Calculated properties

## rutile-type TiO2 with 1 Si substituted for Ti per 16 formula units, stress-free, space group Fmmm, the ideal rutile cell's axes a ≤ b
PBEsol on r2SCAN+rVV10 geometries results
remark: this method missed its lab check
ε∞ along a: 7.03
high-frequency dielectric constant along b: 7.03
c-axis electronic dielectric constant: 8.44

## 8-formula-unit anatase TiO2 cell containing 1 Y_Ti and 1 Cl_O, lowest-energy configuration found, zero stress, space group Cm, ideal anatase axes with a ≤ b
PBEsol on r2SCAN+rVV10 geometries results
remark: this method missed its lab check; functionals give different space groups
ε∞ along a: 6.09
high-frequency dielectric constant along b: 6.08
c-axis electronic dielectric constant: 5.85

## rutile TiO2 with 2 Ti replaced by Ga and 1 oxygen vacancy in a supercell of 8 formula units, space group P1, lowest-energy configuration sampled, fully relaxed at zero pressure, a ≤ b in the parent rutile frame
PBEsol on r2SCAN+rVV10 geometries results
remark: this method missed its lab check
ε∞ along a: 6.11
high-frequency dielectric constant along b: 6.12
c-axis electronic dielectric constant: 7.01

## SrHfO3 in its perovskite form, (001) epitaxial film at a biaxial misfit strain of -1%, P21/m phase, pseudocubic axes chosen so that a ≤ b
r2SCAN+rVV10 results
remark: not checked against measurements; from finite fields, so perhaps 2-3% low
ε∞ along a: 4.07
high-frequency dielectric constant along b: 4.04
c-axis electronic dielectric constant: 4.09

## rutile TiO2 with 1 Si for Ti in 8 formula units, (001) film at 0% biaxial strain, space group C2/m, the ideal rutile cell's axes a ≤ b
LDA results
remark: the same calculation in PBEsol on the r2SCAN+rVV10 structure missed its lab check
ε∞ along a: 6.79
high-frequency dielectric constant along b: 6.79
c-axis electronic dielectric constant: 8.08

## rutile-type TiO2 with 3 Te substituted for Ti per 8 formula units, stress-free C2 structure, single quasirandom configuration, undistorted rutile axes chosen so that a ≤ b
PBEsol on r2SCAN+rVV10 geometries results
remark: this method missed its lab check
ε∞ along a: 6.18
high-frequency dielectric constant along b: 6.18
c-axis electronic dielectric constant: 8.58

## layered Ruddlesden-Popper perovskite Ba2HfO4, I4/mmm, fully optimized at zero pressure, axes referred to the Ruddlesden-Popper aristotype, a ≤ b
PBEsol results
remark: the same calculation in PBEsol on the r2SCAN+rVV10 structure missed its lab check
ε∞ along a: 4.40
high-frequency dielectric constant along b: 4.40
c-axis electronic dielectric constant: 4.54

## Zr-substituted anatase TiO2 (1 Zr on Ti sites per 8 formula units), (001) film, 0% epitaxial strain, P-42m phase, ideal anatase axes, a ≤ b
LDA results
remark: the same calculation in PBEsol on the r2SCAN+rVV10 structure missed its lab check
ε∞ along a: 6.58
high-frequency dielectric constant along b: 6.58
c-axis electronic dielectric constant: 5.95

## TiO2 rutile with mixed substitutional and interstitial Mg doping (1 Ti-site Mg and 1 Mg_i per 16 f.u.), space group Cm, lowest-energy configuration sampled, fully relaxed at zero pressure, a ≤ b in the parent rutile frame
PBEsol on r2SCAN+rVV10 geometries results
remark: this method missed its lab check; the rutile cell can't hold a distortion that may lower it
ε∞ along a: 6.20
high-frequency dielectric constant along b: 6.19
c-axis electronic dielectric constant: 7.55

## Ba-alloyed RP Sr3Ti2O7 (1 Sr → Ba per 2 f.u.), stress-free, space group Cmmm, the ideal Ruddlesden-Popper cell's axes a ≤ b
PBEsol on r2SCAN+rVV10 geometries results
remark: this method missed its lab check
ε∞ along a: 5.61
high-frequency dielectric constant along b: 5.61
c-axis electronic dielectric constant: 5.29

## anatase TiO2 supercell of 8 formula units with 1 Al and 1 Sb substituting for Ti, stress-free P-42m cell, most stable atomic arrangement found, axes from the ideal anatase unit cell (a ≤ b)
LDA results
remark: the same calculation in PBEsol on the r2SCAN+rVV10 structure missed its lab check
ε∞ along a: 5.99
high-frequency dielectric constant along b: 5.99
c-axis electronic dielectric constant: 5.57

## perovskite cell of 8 SrZrO3 units with 6 of its strontium atoms replaced by calcium, 1 SQS cell, unstressed, sp. gr. P21/m, apc ≤ bpc ≤ cpc
PBEsol results
remark: the same calculation in PBEsol on the r2SCAN+rVV10 structure missed its lab check
ε∞ along a: 4.64
high-frequency dielectric constant along b: 4.69
c-axis electronic dielectric constant: 4.72

## periodic (110) heterostructure of rutile-structured TiO2 and SnO2, 1/1 cation-plane stacking, zero stress, Pm symmetry, ideal rutile axes a ≤ b
PBEsol on r2SCAN+rVV10 geometries results
remark: this method missed its lab check
ε∞ along a: 5.20
high-frequency dielectric constant along b: 5.20
c-axis electronic dielectric constant: 6.29

## perovskite cell of 4 SrTiO3 units with 1 of its titanium atoms replaced by hafnium, coherent (111) film in the P1 phase at +2% in-plane strain, pseudocubic frame with a ≤ b ≤ c
PBEsol on r2SCAN+rVV10 geometries results
remark: this method missed its lab check; for one orientation of the dopants
ε∞ along a: 5.44
high-frequency dielectric constant along b: 5.48
c-axis electronic dielectric constant: 5.37

## perovskite SrHfO3 with 2 Al for Hf and 1 O vacancy in 8 formula units, lowest arrangement found, stress-free, space group Amm2, pseudocubic axes a ≤ b ≤ c
PBEsol results
remark: the same calculation in PBEsol on the r2SCAN+rVV10 structure missed its lab check
ε∞ along a: 4.27
high-frequency dielectric constant along b: 4.27
c-axis electronic dielectric constant: 4.27

## 8-formula-unit anatase TiO2 cell containing 1 Sr_Ti and 2 F_O, stress-free P-42m cell, most stable atomic arrangement found, axes from the ideal anatase unit cell (a ≤ b)
LDA results
remark: the same calculation in PBEsol on the r2SCAN+rVV10 structure missed its lab check
ε∞ along a: 5.58
high-frequency dielectric constant along b: 5.58
c-axis electronic dielectric constant: 5.29

## SrTiO3 in its perovskite form, (111) film at +1% biaxial strain, space group Cc, pseudocubic axes a ≤ b ≤ c
r2SCAN+rVV10 results
remark: not checked against measurements; from finite fields, so perhaps 2-3% low
ε∞ along a: 5.42
high-frequency dielectric constant along b: 5.46
c-axis electronic dielectric constant: 5.42

## TiO2 (anatase, 8 f.u.) with In on 2 of the Ti sites and 2 H in interstitial positions, space group P1, fully optimized lattice, most stable atomic arrangement found, axes referred to ideal anatase with a ≤ b
PBEsol on r2SCAN+rVV10 geometries results
remark: this method missed its lab check
ε∞ along a: 5.64
high-frequency dielectric constant along b: 5.91
c-axis electronic dielectric constant: 5.29

## anatase TiO2 with 2 Ti replaced by W and 1 Ti vacancy per 8 f.u., space group P2, fully optimized lattice, most stable atomic arrangement found, axes referred to ideal anatase with a ≤ b
LDA results
remark: the same calculation in PBEsol on the r2SCAN+rVV10 structure missed its lab check
ε∞ along a: 6.29
high-frequency dielectric constant along b: 6.29
c-axis electronic dielectric constant: 5.65

## rutile-structured TiO2 with Ti-site co-substitution of 2 Sc and 2 Ta per 8-f.u. supercell, lowest arrangement found, stress-free, space group Ima2, the ideal rutile cell's axes a ≤ b
PBEsol results
remark: the same calculation in PBEsol on the r2SCAN+rVV10 structure missed its lab check
ε∞ along a: 5.96
high-frequency dielectric constant along b: 5.96
c-axis electronic dielectric constant: 6.93

## perovskite cell of 8 SrHfO3 units with 1 of its hafnium atoms replaced by silicon, equilibrium R-3 lattice, pseudocubic axes a, b, c from shortest to longest
PBEsol on r2SCAN+rVV10 geometries results
remark: this method missed its lab check
ε∞ along a: 4.42
high-frequency dielectric constant along b: 4.42
c-axis electronic dielectric constant: 4.42

## PbTiO3 in its perovskite form, (001)-oriented film under 0% biaxial strain, Amm2 phase, pseudocubic axes with a ≤ b
LDA results
remark: the same calculation in PBEsol on the r2SCAN+rVV10 structure missed its lab check
ε∞ along a: 7.69
high-frequency dielectric constant along b: 7.69
c-axis electronic dielectric constant: 7.93

## Sc-doped, O-deficient anatase TiO2 (2 Sc_Ti + 1 V_O in 24 f.u.), stress-free Pmm2 phase, lowest-energy configuration sampled, parent anatase axes ordered a ≤ b
PBEsol results
remark: the same calculation in PBEsol on the r2SCAN+rVV10 structure missed its lab check
ε∞ along a: 6.51
high-frequency dielectric constant along b: 6.26
c-axis electronic dielectric constant: 5.94

## rutile TiO2 with 2 Ti replaced by Al and 1 oxygen vacancy in a supercell of 8 formula units, lowest-energy configuration found, (101) film coherently strained to MoO2, space group P1, ideal rutile axes
LDA results
remark: the same calculation in PBEsol on the r2SCAN+rVV10 structure missed its lab check
ε∞ along a: 5.07
high-frequency dielectric constant along b: 5.30
c-axis electronic dielectric constant: 6.38

## perovskite (CaTiO3)_8 cell with 1 O missing and Sc occupying 2 of the Ti positions, most stable configuration found, fully relaxed, P1 symmetry, pseudocubic a ≤ b ≤ c
PBEsol results
remark: the same calculation in PBEsol on the r2SCAN+rVV10 structure missed its lab check
ε∞ along a: 5.33
high-frequency dielectric constant along b: 5.34
c-axis electronic dielectric constant: 5.08

## perovskite SrZrO3, (111) film at 0% biaxial strain, space group Pnma, pseudocubic axes a ≤ b ≤ c
PBEsol results
remark: the same calculation in PBEsol on the r2SCAN+rVV10 structure missed its lab check
ε∞ along a: 4.65
high-frequency dielectric constant along b: 4.68
c-axis electronic dielectric constant: 4.68

## SrTiO3/SrHfO3 superlattice (perovskite structure, (111) orientation), 2 and 2 cation planes in turn, stress-free, space group Pc, pseudocubic axes a ≤ b ≤ c
LDA results
remark: the same calculation in PBEsol on the r2SCAN+rVV10 structure missed its lab check
ε∞ along a: 5.27
high-frequency dielectric constant along b: 5.29
c-axis electronic dielectric constant: 5.29

## rutile TiO2 with 2 Te for Ti in 8 formula units, one quasi-random cell, stress-free, space group Cm, the ideal rutile cell's axes a ≤ b
PBEsol results
remark: the same calculation in PBEsol on the r2SCAN+rVV10 structure missed its lab check
ε∞ along a: 7.56
high-frequency dielectric constant along b: 7.56
c-axis electronic dielectric constant: 9.46

## Ruddlesden-Popper Sr2TiO4, (001) film at -3% biaxial strain, space group Cmce, the ideal Ruddlesden-Popper cell's axes a ≤ b
LDA results
remark: the same calculation in PBEsol on the r2SCAN+rVV10 structure missed its lab check
ε∞ along a: 5.24
high-frequency dielectric constant along b: 5.24
c-axis electronic dielectric constant: 4.78

## rutile-type TiO2 with 1 Zr substituted for Ti per 16 formula units, stress-free, space group Fmm2, the ideal rutile cell's axes a ≤ b
PBEsol results
remark: the same calculation in PBEsol on the r2SCAN+rVV10 structure missed its lab check
ε∞ along a: 7.14
high-frequency dielectric constant along b: 7.14
c-axis electronic dielectric constant: 8.43

## rutile TiO2 with 2 Ti replaced by La and 1 oxygen vacancy in a supercell of 8 formula units, lowest-energy configuration found, (101) film coherently strained to MoO2, space group P1, ideal rutile axes
PBEsol results
remark: the same calculation in PBEsol on the r2SCAN+rVV10 structure missed its lab check; the rutile cell is probably only metastable; the rutile cell is partly reconstructed; for one orientation of the dopants
ε∞ along a: 5.07
high-frequency dielectric constant along b: 5.06
c-axis electronic dielectric constant: 5.41

## rutile-structured TiO2 with Ti-site co-substitution of 1 Al and 1 V per 8-f.u. supercell, space group P1, lowest-energy configuration sampled, fully relaxed at zero pressure, a ≤ b in the parent rutile frame
PBEsol results
remark: the same calculation in PBEsol on the r2SCAN+rVV10 structure missed its lab check
ε∞ along a: 6.45
high-frequency dielectric constant along b: 6.55
c-axis electronic dielectric constant: 7.63